Calculated properties

P diffusion along the coincidence interface of Ir(111) with O-terminated α-quartz SiO2(0001), matched at 13:4 surface cells, rotated by 13.9°, SiO2 strained by -0.4% and -0.4%
functional: GGA-PBEsol
remark: the same calculation in r2SCAN missed its lab check; an idealized interface
substitutional P energy relative to the most stable P site there: 1.33 eV

amorphous InZnO_x (In/Zn = 1/3), O atom (bonded to 3 Zn at 1.87 to 1.90 Å), defect-free, quenched sample 6
functional: r²SCAN
remark: such values missed their lab check; a learned potential made the glass
¹⁷O QCC (C_Q): 4.19 MHz
quadrupole asymmetry parameter η: 0.72

reaction Al(CH3CH(CH2)CH3)3* → Al(CH3CH(CH2)CH3)2* + CH3CH(CH2)CH3* on Al-terminated RuAl(100) precovered with 1.2 dmbd per nm², 1.61 nm² cell, dmbd: 2,3-dimethylbutadiene
functional: rev-vdW-DF2
remark: this method missed its lab check on clean surfaces' barriers
activation energy from the adsorbed reactant: 1.12 eV

ALD surface step MoCl$_{5}$* + Zn* → MoCl$_{4}$* + ZnCl* on Mo(110) with 14.3 nm⁻² of preadsorbed Zn, 1.12 nm² cell
functional: harmonic transition-state theory on optB88-vdW//rev-vdW-DF2
remark: the same calculation in rev-vdW-DF2 missed its lab check on clean surfaces' barriers; close to its periodic image, so may depend on the cell's size; the path may rise further; only an estimate, as no saddle converged; may be too fast, as any rise to the separated fragments isn't counted
common logarithm of the rate constant of the forward reaction in s⁻¹ per site, at 200 °C and unit coverages: 9.9
common logarithm of the rate constant of the forward reaction in s⁻¹ per site, at 300 °C and unit coverages: 10.2
common logarithm of the rate constant of the forward reaction in s⁻¹ per site, at 400 °C and unit coverages: 10.5

amorphous Ga-Zn oxide (Ga:Zn = 1:5), O atom (bonded to 1 Ga and 3 Zn; 3.30 Å from the defect) at interstitial H (charge -1; as H on metal; nearest metals Zn at 1.6 Å, Ga at 2.6 Å, Zn at 2.7 Å, Zn at 3.0 Å and Ga at 3.0 Å)
functional: LAK on r2SCAN geometries
remark: such values missed their lab check; a learned potential made the glass; usually not the lowest form at this charge; includes a lasting rearrangement of the glass
¹⁷O QCC (C_Q): 5.02 MHz

a-In-Mg-O (In:Mg = 5:1) containing an H_i defect, Fermi level at the conduction band minimum, against ½H2
functional: r²SCAN
remark: a learned potential made the glass; not checked against measurements; some of its traps are shallow in r2SCAN, and may ionise in a larger cell
σ of the defect formation energy E^f over all sampled sites for q = -1: 0.35 eV

SiH$_{3}$SiH$_{2}$ on Si-terminated tetragonal WSi$_{2}$(112) with 9.6 preadsorbed Si atoms/nm², 1.24 nm² cell
functional: RPBE//rev-vdW-DF2
remark: the same calculation in rev-vdW-DF2 missed its lab check on clean surfaces; the surface itself rearranges
formation energy referenced to gas-phase SiH$_{4}$ and H$_{2}$: -0.07 eV
change in adsorbate binding energy from the clean surface (positive = weakened, negative = strengthened): 0.34 eV

gas-phase ligand exchange MoO2(acac)2 + SiH2I2 → MoO2(acac)I + SiH2IOC(CH3)(CHC(CH3)(O)), acac: acetylacetonate
functional: ωB97X-D3(BJ)
Mo–O interatomic distance for the bond that reacts in the first reactant: 2.00 angstrom
BO_Mayer(Mo–O) of the reacting bond in reactant 1: 0.95
Hirshfeld partial charge on the Mo atom of the first reactant: 0.93 e
bond distance d(Si–I) (reactant 2, reacting bond): 2.41 angstrom
second-reactant Mayer bond order for the Si–I bond that undergoes reaction: 1.18
silicon partial charge in reactant 2 (Hirshfeld scheme): 0.24 e

clean amorphous InGaZnO$_{4}$ surface, band of the Al-O stretch of O bonded to Al and two Zn (one mode per cell) at the reacting site after the step AlMe2* → AlMe* + Me* (earlier: AlMe3 monomer dissociates at its bond to Me), 1.2 nm² cell
functional: GGA-PBEsol
remark: not checked against measurements; one small patch, and a learned potential made the glass; the product may have lower forms; rough, from few k-points
integrated IR absorption intensity per cell, summed over both in-plane polarisations: 95 km/mol

3C-SiC in F-43m, Sc on Si's site, 3C polytype, charge 0, spin 1/2, about C3v symmetry, nucleus: Sc with 4 C at 2.10 to 2.17 Å, part of the defect, 2.17 Å from the atom with the most spin
functional: r2SCAN on HSE06 geometries
remark: transition-metal guests' couplings missed their lab check
a$_{iso}$(⁴⁵Sc): 50.4 MHz
anisotropic hyperfine constant b of ⁴⁵Sc (A∥ = a + 2b): 30.9 MHz

Co in Fm-3m, pair of substitutional copper (replacing cobalt) and interstitial oxygen atoms, 108-site supercell, 3.05 Å apart, sharing 3 host neighbours, O beside 6 Co
functional: RPBE on rescaled r2SCAN geometries
remark: not checked against measurements
E$_{b}$ (positive if bound): 0.072 eV

bare Ru(0001) surface, ordered monolayer of the carboxylic acid C7HF5O2 (R-COOH → RCOO* + ½ H2, R = pentafluorophenyl), 2.65 molecules per nm², 1 per cell
functional: optB88-vdW on rev-vdW-DF2 geometries
remark: not checked against measurements; noisy by about 0.05 eV
substrate workfunction (WF) before SAM deposition: 5.32 eV

H atom transfer from adsorbed CH$_{3}$C(CH$_{2}$)NC(CH$_{3}$)NCH(CH$_{2}$)CH$_{2}$ to the Al-terminated NiAl(100) surface, leaving CH$_{2}$CH(CH$_{2}$)NC(CH$_{3}$)NC(CH$_{2}$)CH$_{2}$*
functional: RPBE//rev-vdW-DF2
remark: not checked against measurements
energy of reaction with all species adsorbed separately: -0.52 eV

2H-MoTe$_{2}$:Sn (P63/mmc, [Sn] = 5.4×10²⁰ cm⁻³, 4.17% of Mo sites), bulk layered crystal, periodic array of neutral dopants, at the undoped r2SCAN+rVV10 lattice, no spin-orbit coupling
functional: TASK on r2SCAN+rVV10 geometries
remark: not checked against measurements; one dopant per cell can't show mixed charge states
number of free charge carriers in the host bands per impurity atom: 0.00

SiO$_{2}$/Si$_{0.5}$Ge$_{0.5}$(001) interface with the Si$_{0.5}$Ge$_{0.5}$ strained to Si, Si dangling bond (backed by two Si and one Ge, a model of the Pb1 centre) near the interface, 1.0 Å into the Si0.5Ge0.5 from interface 1, total charge 0, reaction: Si• + HCl → Si-Cl + H
functional: HSE
remark: one path at one site in one model; not checked against measurements
ΔE$_{IS}$ vs. DB⁰ + HCl(g): 0.24 eV
formation energy of the final state from the neutral dangling bond and gas-phase HCl: 1.52 eV
ΔE$_{rxn}$ (separated reactants → separated products): 1.50 eV

S at the coincidence interface of Ru(0001) with Ta-terminated WC-type TaN(0001), one solute atom per 1.01 nm², matched at 16:13 surface cells, rotated by 13.9°, TaN strained by 2.2% and 2.2%
functional: r²SCAN
remark: not checked against measurements; an idealized interface, with no sites tried inside the TaN; the host has moments that may be an artifact; the conductor would break within itself first
surface segregation energy, substitutional solute in bulk Ru to the Ru fracture surface, negative if bound: -4.81 eV

baddeleyite (ZrO$_{2}$), complex of an aluminum substitutional on zirconium and a tantalum substitutional on zirconium, charge -1, spin 1/2, about C1 symmetry, nucleus: Zr with 7 O at 2.04 to 2.28 Å, 3.4 Å from the atom with the most spin
functional: r2SCAN on HSE06 geometries
integrated spin magnetization in the atom's Voronoi volume: 0.008 electrons

AlN (space group P63mc) doped with 1.3×10²¹ cm⁻³ C (2.78% of the Al sublattice), periodic array of neutral dopants, at the undoped r2SCAN lattice, site symmetry m, no spin-orbit coupling
functional: HSE06 on r2SCAN geometries
remark: not checked against measurements
calculated ⟨E$_{IB}$⟩ − E$_{V}$ of the lowest majority-spin gap impurity band: 0.84 eV
calculated minimum energy of the lowest spin-majority impurity band in the band gap, measured from the valence band maximum: 0.71 eV
calculated E$_{IB}$,top − E$_{VBM}$ for the lowest majority-spin in-gap impurity band: 0.92 eV
electron occupancy of the lowest spin-up (majority) impurity band in the gap: 100 %
C-projected weight of the lowest spin-majority gap impurity band: 1 %
C-neighbor share of the lowest majority-spin in-gap impurity band: 68 %

Ta(CH$_{2}$)(CH$_{3}$)$_{2}$Cl$_{2}$ + H$_{2}$O abstraction channel of the gas-phase Ta(CH$_{3}$)$_{3}$Cl$_{2}$ + OH reaction
functional: ωB97X-D3(BJ)
C–H interatomic distance for the bond that reacts in the first reactant: 1.10 angstrom
BO_Mayer(C–H) of the reacting bond in reactant 1: 0.93
Hirshfeld partial charge on the Ta atom of the first reactant: 0.68 e
q(C) at the reaction center of reactant 1 (Hirshfeld): -0.27 e

(10-15)[1-210] symmetric tilt GB in hcp Ti
functional: r2SCAN + Landauer transport
remark: this method missed its lab check
AR: 2.29 fΩ m²
mean electron reflection probability: 60.9 %
Landauer conductance per unit area: 0.2658 ×10¹⁵ S/m²

gaseous NbF5(AsH3), name: (arsine)pentafluoroniobium
functional: binary-encounter-Bethe (BEB) theory on G0W0 levels//ωB97X-D3(BJ)
remark: not checked against measurements
rate coefficient for ionization by electron impact (Maxwell–Boltzmann distribution, k_BT_e = 2 eV): 8.4e-17 m³/s
rate coefficient for ionization by electron impact (Maxwell–Boltzmann distribution, k_BT_e = 3 eV): 1.1e-15 m³/s
rate coefficient for ionization by electron impact (Maxwell–Boltzmann distribution, k_BT_e = 5 eV): 1e-14 m³/s
rate coefficient for ionization by electron impact (Maxwell–Boltzmann distribution, k_BT_e = 10 eV): 7.2e-14 m³/s

MgO in Fm-3m, silver substitutional on magnesium, charge 0, spin 1/2, about D4h symmetry, nucleus: Ag with 6 O at 2.14 to 2.26 Å, part of the defect and with the most spin
functional: HSE
remark: transition-metal guests' couplings missed their lab check; the orbital term is left out, and may be large
¹⁰⁷Ag isotropic hyperfine parameter A$_{iso}$: 96.9 MHz
axial component b of the ¹⁰⁷Ag hyperfine tensor (A$_{∥}$ = A$_{iso}$ + 2b): -36.1 MHz

(100)-cut slab of B1-MgO (Fm-3m) with 7 cationic layers and vacuum on both sides, 3×3 cell, bare, doped with 1 Ba for Mg per 79 Å² cell, dopants in the second cation layer
functional: r2SCAN+rVV10
remark: this method missed its lab check
segregation energy of Ba from the film's middle, negative if favorable: -0.486 eV per Ba

Si–N bond cleavage in water of the SiON model cluster Si(OSiH$_{3}$)(NH$_{2}$)$_{2}$–NHSiH$_{3}$ by F⁻ accompanied by NH$_{4}$⁺, 3 further explicit waters, etchant at 1 mol/L, its parts already together, associative path
functional: PBE0-D3(BJ)/SMD//B3LYP-D4
remark: this method missed its lab check; probably overstates the barrier, as another protonated group would leave first; ωB97M-V's Si-N barriers are far below those from measured etch rates
activation free energy at 25 °C (largest rise from the reactants or any earlier minimum, on or off the pathway): 49.4 kJ/mol
base-10 logarithm of the per-bond Eyring rate in s⁻¹ at 25 °C and a pre-associated etchant concentration of 1 mol L⁻¹: 4.1

amorphous InZnO_x (In/Zn = 2/1), O atom (bonded to 4 Zn; 3.41 Å from the defect) at an O vacancy (charge 0; the missing O was bonded to 1 In and 3 Zn; nearest metals Zn at 1.9 Å, In at 2.2 Å, Zn at 2.3 Å, Zn at 2.3 Å and In at 3.3 Å)
functional: r²SCAN
remark: such values missed their lab check; a learned potential made the glass; includes a lasting rearrangement of the glass
¹⁷O QCC (C_Q): -2.26 MHz
quadrupole asymmetry parameter η: 0.68

Se substituted for the threefold N of a dangling bond backed by two Si and one Ga, near the interface of Si$_{3}$N$_{4}$ with the polar faces of Al$_{0.25}$Ga$_{0.75}$N, 1.4 Å into the amorphous Si3N4 from interface 1, the metal face, (0001), of Al0.25Ga0.75N against Si3N4
functional: HSE
remark: one site in one model; this method missed its lab check
a$_{iso}$ (14N, atom with the most spin, q = +1): 29.9 MHz

gaseous BCl2(NiPr2), name: dichloro(diisopropylamino)borane
functional: G0W0@ωB97X-D3(BJ)//ωB97X-D3(BJ)
remark: not checked against measurements
electron binding energy of occupied level 18, numbered downward from the highest with degenerate levels taken together: 20.3 eV
electron binding energy of occupied level 19, numbered downward from the highest with degenerate levels taken together: 22.7 eV
electron binding energy of occupied level 20, numbered downward from the highest with degenerate levels taken together: 24.0 eV
electron binding energy of occupied level 21, numbered downward from the highest with degenerate levels taken together: 24.9 eV
electron binding energy of occupied level 22, numbered downward from the highest with degenerate levels taken together: 25.1 eV
electron binding energy of occupied level 23, numbered downward from the highest with degenerate levels taken together: 25.6 eV

amorphous In-Ga-Zn oxide (In:Ga:Zn = 3:2:1), Ga atom (neighbours O at 1.85, 1.88 and 1.89 Å; H at 1.64 Å; nearest metal Zn at 3.03 Å; 1.64 Å from the defect) at an O vacancy holding one H (charge +1; as H on metal; the missing O was bonded to 1 Ga and 3 Zn; nearest metals Ga at 1.8 Å, Zn at 2.1 Å, Zn at 2.4 Å, Zn at 2.5 Å and In at 3.2 Å)
functional: r2SCAN ΔSCF
remark: not checked against measurements; a learned potential made the glass; without the cell's charged background, about 0.2 eV higher per unit of positive charge
core-electron binding energy shift ΔCEBE of Ga 2p from the Ga mean in the defect-free film: 0.10 eV

Si dangling bond (backed by two O and one Si) with added Cl near the interface of SiO2 on Si(001) (model 2), 0.9 Å into the amorphous SiO2 from interface 1
functional: r²SCAN
remark: one site in one model; the defect moves or rebonds away from this site; the site was built around H, so may be tight; a lower structure may be missing; not checked against measurements
binding energy E$_{b}$ with respect to a free Cl atom (E$_{F}$ at the Si VBM, E$_{b}$ > 0 if bound): 2.91 eV
binding energy E$_{b}$ with respect to a free Cl atom (E$_{F}$ at Si mid-gap, E$_{b}$ > 0 if bound): 3.29 eV
dissociation energy to release a free Cl atom with the Fermi level at the CBM of Si (positive if bound): 3.67 eV

InAl$_{3}$As$_{4}$ in P-43m, phosphorus substitutional on arsenic, an ordered alloy
functional: DD-RSH-CAM
only thermodynamically stable charge state: 0.00 e

amorphous oxide with a metal composition of In:Ga:Zn = 3:1:1, O atom (bonded to 3 In and 1 Ga; 2.84 Å from the defect) at an O vacancy holding one H (charge -1; as H on metal; the missing O was bonded to 4 In; nearest metals In at 2.2 Å, In at 2.3 Å, In at 2.5 Å, In at 2.6 Å and Ga at 3.5 Å)
functional: HSE06 on r2SCAN geometries
remark: such values missed their lab check; a learned potential made the glass; it may ionize in a larger cell; metals trap two of the electrons, and in HSE06 such forms are almost never as stable as charge +1
¹⁷O QCC (C_Q): -2.92 MHz

amorphous InGaO_x (In/Ga = 1/2), O atom (of a hydroxyl; neighbours Ga at 1.87 Å (which has 4 O), Ga at 2.20 Å (5 O), Ga at 2.31 Å (5 O); H at 1.008 Å; 1.01 Å from the defect) at interstitial H (charge +1; as a hydroxyl; nearest metals Ga at 2.2 Å, Ga at 2.4 Å, Ga at 2.7 Å, Ga at 2.7 Å and Ga at 2.8 Å)
functional: HSE06 ΔSCF on r2SCAN geometries
remark: a learned potential made the glass; includes a lasting rearrangement of the glass; without the cell's charged background, about 0.2 eV higher per unit of positive charge
core-electron binding energy shift ΔCEBE of O 1s from the O mean in the defect-free film: 1.05 eV